Simulation summary

1. In₄Al₃As₇ in Imm2, Ge_As (next to 3 Al and 1 In), site fraction 1/14: r²SCAN+D3(BJ)+SOC (remark: doubtful: it includes the strain energy of another functional's geometry) ΔE_sub 1.84 eV
2. Sc5Pd4Si6 in C2/m, W substituting for Sc (12-fold site), 1 in 10: r²SCAN+D3(BJ) ΔE_sub 3.07 eV